nickel nitride Ni3N2 [R-3c, No. 167]
functional: PBEsol
lowest optical phonon at the zone centre (negative if imaginary): -85.08 cm⁻¹

C4H12I4N2 [P-1], at 3 GPa
functional: PBEsol
lowest optical phonon at the zone centre (negative if imaginary): 48.32 cm⁻¹

Hg2SSe [P3m1]
functional: Stillinger-Weber (force field)
lowest optical phonon at the zone centre (negative if imaginary): 49.95 cm⁻¹

Fe2Ir2Co2GaSi [P-4m2, No. 115]
functional: LDA
lowest optical phonon at the zone centre (negative if imaginary): 89.45 cm⁻¹

Zr3SnN [Cmcm]
functional: PBEsol
lowest optical phonon at the zone centre (negative if imaginary): 99.74 cm⁻¹

W5Ag3 intermetallic [C2/m, No. 12]
functional: PET-OMat-S (machine-learned potential)
lowest optical phonon at the zone centre (negative if imaginary): 31.13 cm⁻¹

Hg2Zn2SSe3 [R3m]
functional: PET-OMAD-S (machine-learned potential)
lowest optical phonon at the zone centre (negative if imaginary): 18.39 cm⁻¹

Ir3Si2 [P-3m1]
functional: MACE-MPA-0 (machine-learned potential)
lowest optical phonon at the zone centre (negative if imaginary): 129.1 cm⁻¹

H-type La2Si2O7, -1.6% [010] uniaxial strain
functional: PBEsol
lowest optical phonon at the zone centre (negative if imaginary): 50.15 cm⁻¹
mean electronic relative permittivity: 3.785
long-wavelength refractive index (mean over directions): 1.946
measured: unstrained La2Si2O7 (phase not stated): refractive index = 1.762 (at 589 nm, greatest principal value)

KH2PO3S [Cm, No. 8], (001) in-plane biaxial strain of +3%, no out-of-plane cell relaxation
functional: PBEsol
lowest optical phonon at the zone centre (negative if imaginary): 63.98 cm⁻¹
mean electronic relative permittivity: 2.705
long-wavelength refractive index (mean over directions): 1.645

Ca4ZnCu5Ga2 [Amm2]
functional: PET-OMAD-S (machine-learned potential)
lowest optical phonon at the zone centre (negative if imaginary): 80.37 cm⁻¹

KZn2BO3F2 [R32]
functional: SevenNet-l3i5 (machine-learned potential)
lowest optical phonon at the zone centre (negative if imaginary): -27.42 cm⁻¹

Nb4GaC2P [P-6m2, No. 187]
functional: MACE-MPA-0 (machine-learned potential)
lowest optical phonon at the zone centre (negative if imaginary): 90.00 cm⁻¹

Cu7Cd intermetallic [Fm-3m, No. 225]
functional: SevenNet-0 (machine-learned potential)
lowest optical phonon at the zone centre (negative if imaginary): 65.87 cm⁻¹

SiO2 [P21/c, No. 14]
functional: r²SCAN
lowest optical phonon at the zone centre (negative if imaginary): 24.45 cm⁻¹

lutetium selenide Lu6Se5 [C2/m, No. 12]
functional: PET-MAD-S 1.6 (machine-learned potential)
lowest optical phonon at the zone centre (negative if imaginary): 63.53 cm⁻¹